Computed values

PBEsol predicts that rutile hafnium dioxide has an energy per atom referenced to the Pca21 structure of 35.02 meV per atom.